When a defect pair of a P atom occupying a Si lattice site and a vacant Si site (PSi–VSi) in alpha-quartz silicon dioxide (charge 0, spin 1/2, about C1 symmetry, nucleus: O with 1 O at 1.33 Å and 1 Si at 1.69 Å, part of the defect, 1.33 Å from the atom with the most spin) is calculated with DD-PBE0 on HSE06 geometries, the Fermi contact hyperfine coupling a_iso of ¹⁷O is -33.3 MHz, the ¹⁷O axial hyperfine parameter b with A∥ = a + 2b is -45.4 MHz, the quadrupolar coupling constant χ of oxygen-17 is -13.6 MHz and the site spin magnetisation (Voronoi-cell integration) is 0.226 electrons.

We ran DD-PBE0 on HSE06 geometries on Ru at an interstitial site (Ru_i) in baddeleyite-type hafnium dioxide (charge -1, spin 1/2, about C1 symmetry, nucleus: O with 3 Hf at 2.03 to 2.12 Å, 2.85 Å from the atom with the most spin) (remark: this charge is never the stable one) and found that its Fermi contact hyperfine coupling a_iso of ¹⁷O is -17.2 MHz, its ¹⁷O axial hyperfine parameter b with A∥ = a + 2b is -6.10 MHz, its quadrupolar coupling constant χ of oxygen-17 is -0.71 MHz and its site spin magnetisation (Voronoi-cell integration) is 0.047 electrons.